## monoclinic ZrO2 in P2_1/c, no. 14, nearest-neighbor Y(Zr)–Hf(Zr) pair, charge +1, spin 1, about C1 symmetry, nucleus: O with 3 Zr at 2.09 to 2.40 Å and 1 O at 2.26 Å, 2.68 Å from the atom with the most spin
DD-PBE0 on HSE06 geometries results
isotropic ¹⁷O hyperfine coupling a: -31.2 MHz
axial ¹⁷O hyperfine coupling b (A∥ = a + 2b): -34.2 MHz
quadrupole coupling eQVzz/h of ¹⁷O: -7.26 MHz
net spin on the atom (in its Voronoi cell): 0.523 electrons

## Hf at the Cu(111)/3C-SiC(111) coincidence interface with Si-terminated SiC, 0.72 nm² of interface per solute atom, surface cell ratio 13:9, relative rotation 13.9°, residual SiC strain -1.4% / -1.4%
DFT-PBEsol results
remark: the same calculation in r2SCAN missed its lab check; an idealized interface, with no sites tried inside the SiC; the conductor would break within itself first
Rice-Wang change in the work of separation per solute atom (negative if embrittling) (solute on the Cu fracture surface): 0.64 eV

## Pd2Si in P-62m, no. 189, point defect Cd(Pd), most stable of the symmetry-inequivalent sites, chemical-potential limits from the pure elements or the onset of spontaneous vacancies, other compounds neglected
PBEsol on r2SCAN geometries results
remark: not checked against measurements
solution energy (Pd-rich, Cd from bulk Cd): 1.07 eV
solution energy (Si-rich, Cd from bulk Cd): -0.08 eV

## a Si dangling bond (backed by two O and one Si) near the interface of SiO2 on Si(001) (model 2), 0.9 Å into the amorphous SiO2 from interface 1, total charge 0, reaction: Si-F + H2O → Si-OH + HF
HISS + transition-state theory with a kT/h prefactor results
remark: one path at one site in one model; not checked against measurements
log10 of the zero-point-corrected forward rate per second (at 125 °C): -5.4
log10 of the zero-point-corrected forward rate per second (at 400 °C): 2.3

## hydroxylated wurtzite ZnO(0001), with 5.6 bridging OH per nm², F atom (bonded to Mo, and to Zn of the surface) of intact adsorbed MoF6, coverage 0.92 per nm²
r2SCAN ΔSCF on r2SCAN+rVV10 geometries results
remark: not checked against measurements; the slab has an unscreened polarization field; partly dissociated, with a bond stretched by over 18%; a bond of the surface opens
core-level F 1s binding-energy shift (relative to F bonded to Mo in gaseous MoF6): -5.92 eV
initial-state part of the F 1s shift (relative to F bonded to Mo in gaseous MoF6): -4.61 eV
final-state (screening) part of the F 1s shift (relative to F bonded to Mo in gaseous MoF6): -1.31 eV

## In at the coincidence boundary between Cu (111) and Ti (0001), 0.66 nm² of interface per solute atom, supercell with 4:3 surface cells, rotation angle 30°, in-plane strains in Ti of -0.6% and -0.6%
DFT-r2SCAN results
remark: this method missed its lab check; an idealized interface, with no sites tried inside the Ti; the conductor would break within itself first
Rice-Wang change in the work of separation per solute atom (negative if embrittling) (solute on the Ti fracture surface): -0.87 eV
change in the work of separation per area (solute on the Ti fracture surface): -0.21 J/m²

## amorphous In-Ga-Zn-O (In:Ga:Zn = 2:1:2), O atom (bonded to 1 In and 2 Ga; 3.19 Å from the defect) at an O vacancy (charge +2; the missing O was bonded to 2 In and 1 Ga; nearest metals Ga at 2.0 Å, In at 2.4 Å, In at 2.4 Å, Zn at 3.1 Å and Ga at 3.3 Å)
DFT-r2SCAN results
remark: such values missed their lab check; a learned potential made the glass
quadrupole coupling C_Q of ¹⁷O: 5.03 MHz
field-gradient asymmetry η: 0.56

## amorphous InZnO_x (In/Zn = 1/5), Zn atom (bonded to 4 O; 2.83 Å from the defect) at an O vacancy holding one H (charge +1; as H on metal; the missing O was bonded to 2 In and 1 Zn; nearest metals Zn at 2.0 Å, In at 2.1 Å, In at 2.5 Å, Zn at 2.8 Å and Zn at 3.2 Å)
LAK on r2SCAN geometries results
remark: such values missed their lab check; a learned potential made the glass
quadrupole coupling C_Q of ⁶⁷Zn: 15.1 MHz

## amorphous InZnO_x (In/Zn = 2/1), O atom (of a hydroxyl; neighbours In at 2.22 Å (which has 5 O), In at 2.30 Å (5 O), In at 2.44 Å (6 O); H at 0.975 Å; 0.98 Å from the defect) at two interstitial H from a split H2 (charge 0; as one H on metal and a hydroxyl; the metals nearest to either H are Zn at 1.7 Å, In at 2.1 Å, In at 2.6 Å, In at 2.8 Å and In at 2.9 Å)
DFT-r2SCAN results
remark: not checked against measurements; a learned potential made the glass; with the core hole its sign may differ
initial-state O 1s binding-energy shift (relative to its element's mean in the defect-free film): 1.04 eV
initial-state O 1s binding-energy shift (relative to the same atom without the defect): 1.53 eV

## reaction Ru(dmpd)2* + H* → Ru(dmpd)* + Hdmpd* on Ru(0001), Hdmpd: 2,4-dimethyl-1,3-pentadiene, dmpd: 2,4-dimethylpentadienyl
optB88-vdW//rev-vdW-DF2 results
remark: this method puts whole depositions too far uphill
reaction energy (each species adsorbed separately): -2.31 eV

## the aqueous cleavage of the Si-O bond of Si(OH)2-O in the ring Si(OH)2O(Si(OH)2O) (a cluster model of strained SiO2) by H3PO4, 3 further explicit waters, etchant at 1 mol/L, associative path
B3LYP-D4/C-PCM results
remark: this method missed its lab check
Gibbs energy rise at 25 °C (between the two points that set ωB97M-V's barrier): 3.0 kJ/mol

## surface reaction CH3CHCH3_ads → CH3CCH3_ads + H_ads on NiSi(010) terminated by both Ni and Si atoms (axis convention b < a < c)
RPBE//rev-vdW-DF2 results
activation barrier from the adsorbed reactant: 1.27 eV

## rhombohedral Bi2Se3 in R-3m, B on Se's site, on the 3a site with 6 Bi neighbours at a mean 3.07 Å
r2SCAN+rVV10 results
unpaired electrons (charge +5): 0.0
unpaired electrons (charge +4): 1

## amorphous In-Ga-Zn-O (In:Ga:Zn = 1:4:1), O atom (neighbours Ga at 1.90 Å (which has 4 O), Zn at 1.99 Å (5 O), Ga at 2.00 Å (3 O); 2.53 Å from the defect) at an O vacancy (charge 0; the missing O was bonded to 3 Ga; nearest metals Ga at 2.2 Å, Ga at 2.3 Å, Ga at 2.3 Å, Zn at 2.8 Å and Ga at 3.1 Å)
DFT-r2SCAN results
remark: not checked against measurements; a learned potential made the glass; includes a lasting rearrangement of the glass; with the core hole its sign may differ
initial-state O 1s binding-energy shift (relative to its element's mean in the defect-free film): -0.21 eV
initial-state O 1s binding-energy shift (relative to the same atom without the defect): -0.40 eV

## [Y(C10H12N2O8)(H2O)2]⁻ in aqueous solution, dodecahedral, singlet, ligand bound by 2 amine N and 4 carboxyl O; ligand, in any protonation state: ethylenediaminetetraacetate
ωB97M-V/SMD//B3LYP-D4 with no outer waters results
lowest Wiberg bond order from Y to the ligand's carboxyl O: 0.39
highest Wiberg bond order from Y to the ligand's carboxyl O: 0.41
Wiberg bond order from Y to the ligand's amine N: 0.24
Wiberg bond order from Y to water: 0.28

## InP, point defect In(i), total magnetic moment 1 μB for q = +2 and 0 μB for q = +1
DD-r2SCAN results
remark: such barriers missed their lab check, and real ones can be far lower
classical capture barrier from the configuration-coordinate curves (electron capture at charge +2): 0.42 eV
Marcus capture barrier (electron capture at charge +2): 0.22 eV
classical capture barrier from the configuration-coordinate curves (hole capture at charge +1): 0.54 eV
Marcus capture barrier (hole capture at charge +1): 0.68 eV

## clean (0001) surface of β-Si3N4, C atom (bonded to 3 H and C; 4.3 Å above the adsorbate-free surface's top heavy atom; one of 2 alike) of intact adsorbed SiH3(NiPr2), adsorbate coverage of 0.67 per nm²
r2SCAN ΔSCF on r2SCAN+rVV10 geometries results
remark: its lab check passed, but had no case like this; the surface is metastable, as it has a lower form; at best metastable, as a reacted form is lower
core-level C 1s binding energy (from the vacuum level of the adsorbate-free surface, calibrated to one measured line): 291.21 eV

## shorted KNbO3 FeCAP (P4mm phase, (001) orientation) with NbO2-terminated SrNbO3(001) on both sides, 17 cation planes thick, ending in KO, cubic perovskite SrNbO3 strained to fit the film, started as one domain, polarity named as it started, planes counted from the interface that the polarization points away from
r2SCAN+rVV10 results
remark: not checked against measurements; the film split into two opposed domains, so its polarization and field are only means
out-of-plane polar cation-anion offset in cation plane 1: 0.19 Å
out-of-plane polar cation-anion offset in cation plane 2: 0.19 Å
out-of-plane polar cation-anion offset in cation plane 3: 0.11 Å
out-of-plane polar cation-anion offset in cation plane 4: 0.16 Å
out-of-plane polar cation-anion offset in cation plane 5: 0.09 Å
out-of-plane polar cation-anion offset in cation plane 6: 0.13 Å

## reaction HfH(cyclo[CCHCHCHCH])(NH)Cl* → HfH(cyclo[CCHCHCHCH])Cl* + NH* on Hf/N-terminated HfN(100)
optB88-vdW//rev-vdW-DF2 results
remark: this method puts whole depositions too far uphill
reaction energy (each species adsorbed separately): 1.32 eV

## amorphous In-Ga-Zn-O (In:Ga:Zn = 2:3:1), In atom (neighbours O at 2.07, 2.12 and 2.16 Å; H at 1.97 Å; nearest metal Ga at 2.99 Å; 1.79 Å from the defect) at an O vacancy with one H 2.3 Å away (charge 0; as H on metal; the missing O was bonded to 2 In and 1 Ga; the metals nearest to the vacant site are Ga at 1.7 Å, In at 1.8 Å, In at 2.5 Å, Ga at 2.9 Å and Zn at 3.1 Å)
LAK on r2SCAN geometries results
remark: not checked against measurements; a learned potential made the glass; the isotropic part lacks core polarization; this form is never the stable one in HSE06
isotropic ¹¹⁵In hyperfine coupling: 1248 MHz
principal ¹¹⁵In hyperfine value (smallest in size): 1187 MHz
principal ¹¹⁵In hyperfine value (middle in size): 1204 MHz
principal ¹¹⁵In hyperfine value (largest in size): 1353 MHz

## the reaction SiH3CH3* → SiH2CH3* + H* on Si-terminated MnP-type RhSi(011) (axes b < a < c) precovered with 4.4 CH2CHCH2 per nm², 1.58 nm² cell
rev-vdW-DF2 results
remark: this method missed its lab check on clean surfaces' barriers; the barrier may be too high, as the path starts above the reactants' lowest state; the saddle is mainly another motion than the bond's breaking
activation barrier from the adsorbed reactant: 0.72 eV
reverse activation barrier from the separately adsorbed products: 1.18 eV
energy of the transition state relative to the gas-phase reactant: 0.42 eV

## isolated slab with 6 metal-atom layers built from bulk ferroelectric Pca21 Hf0.5Zr0.5O2 in the (001) orientation, polar axis c, Hf and Zr in alternate planes, with 2 × (O added as a peroxide) on each face per 26 Å² cell, faces named by its polarization as cut
HSE06 on r2SCAN+rVV10 geometries results
remark: not checked against measurements; the film left that phase as it relaxed, and what it became depends on the search
vacuum level at the polarization's positive face minus that at its negative face: 0.02 eV

## elementary step MoCl5* → MoCl4* + Cl* on the Si termination of Mo3Si(110) at 17.7 nm⁻² Mo precoverage, A = 1.35 nm²
RPBE//rev-vdW-DF2 results
remark: an adsorbed state may be short-lived; it may split as it lands; a reactant or product has no intact minimum; further bonds break past the saddle
activation barrier from the adsorbed reactant: 0.04 eV

## NH2/OH/NH-terminated amorphous Si2N2O (1.7, 3.4 and 3.4 groups/nm², respectively), band of the O-H stretch of OH bonded to Si (one mode per cell), simulation cell of 1.2 nm²
DFT-PBEsol results
remark: such values missed their lab check in r2SCAN+rVV10; one small patch, and a learned potential made the glass
harmonic wavenumber: 3703 cm-1

## Si, nearest-neighbor Sn(Si)–S(Si) pair, charge +1, spin 1/2, about C3v symmetry, nucleus: Si with 4 Si at 2.35 to 2.36 Å, 3.86 Å from the atom with the most spin, mean of 3 alike
r2SCAN on HSE06 geometries results
remark: probably depends on the cell's size; the isotropic part lacks core polarization
isotropic ²⁹Si hyperfine coupling a: -7.81 MHz
axial ²⁹Si hyperfine coupling b (A∥ = a + 2b): -0.63 MHz

## HfB2 in P6/mmm, no. 191, Cl(i) diffusion, fastest direction: [001]
RPBE + harmonic transition-state theory on rescaled r2SCAN geometries and vibrations results
remark: not checked against measurements; most of the impurity would be trapped at vacancies, so a measured diffusivity would be lower
log10 of the diffusivity in m²/s (100 °C): -20.2
log10 of the diffusivity in m²/s (400 °C): -13.9
log10 of the diffusivity in m²/s (800 °C): -11.0
activation energy of diffusion (Arrhenius slope at 400 °C): 1.04 eV
log10 of the diffusion prefactor D0 in m²/s (400 °C): -6.1

## an O vacancy with added Se near the interface of amorphous SiO2 on amorphous InGaZnO4, 1.3 Å into the amorphous InGaZnO4 from interface 1
HISS results
remark: one site in one model; a metastable level in HSE06; the glass itself may hold the carrier; the passivant doesn't stay bonded at the defect; includes a wider rearrangement of the stack; an unsure charge correction; the same calculation in HSE06 missed its lab check
transition level above valence band of amorphous InGaZnO4 (+6/+5): 2.71 eV
transition level above valence band of amorphous InGaZnO4 (+5/+4): 0.91 eV

## gas-phase dissociative ionization e⁻ + Rh(NH2)(chd) → Rh(chd) + NH2⁺ + 2 e⁻, chd: 1,3-cyclohexadiene
CCSD(T)//ωB97X-D3(BJ) results
remark: not checked against measurements; some of this molecule's thresholds have a large triples correction
thermochemical threshold energy at 0 K: 14.88 eV

## bare Ir(111), band of the rock of CH2 bonded to C and Ir (mixed with the rock of CH3 bonded to C; one mode per cell) at the reacting site after the step ZnEt2 → ZnEt* + Et*, 1.0 nm² cell
rev-vdW-DF2 results
remark: not checked against measurements; the product may have lower forms
infrared intensity (per cell, field normal to the surface): 0.0 km/mol

## OH-terminated m-HfO2(-111) (terminal OH: 2.3 nm⁻², bridging OH: 2.3 nm⁻²), Si atom (in SiH3; bonded to 3 H, and to 2 O of the surface) of the adsorbed product of the step O-H* + SiH3(NSi2H6) → O-SiH3* + disilazane, adsorbate coverage of 0.76 per nm²
r2SCAN on r2SCAN+rVV10 geometries results
remark: the product may have lower forms
Bader charge of Si (ground state): 2.91 e
Bader charge of Si (with the core hole, counting its charge): 2.45 e
adsorbate's gain of Bader electrons with the core hole (which overstates the charge transfer): 0.52

## BN in F-43m, Mg on B's site next to interstitial H, charge +1, spin 1/2, about Cs symmetry, nucleus: N with 3 B at 1.52 Å and 1 Mg at 1.86 Å, with the most spin
DFT-HSE06 results
remark: probably depends on the cell's size
principal ¹⁴N hyperfine value (smallest in size): -3.55 MHz
principal ¹⁴N hyperfine value (middle in size): -3.56 MHz
principal ¹⁴N hyperfine value (largest in size): 52.9 MHz
core-polarization part of the isotropic ¹⁴N hyperfine coupling: -18.8 MHz

## ZrO2:Sr,Ta (6.25 and 12.5 cat%, respectively) in the monoclinic P21/c phase, stress-free, Zr26Ta4Sr2O64 SQS supercell, one configuration
r2SCAN+rVV10 results
mean static permittivity (at fixed strain): 21.0
lowest principal static permittivity (at fixed strain): 16.7
middle principal static permittivity (at fixed strain): 22.3
highest principal static permittivity (at fixed strain): 23.9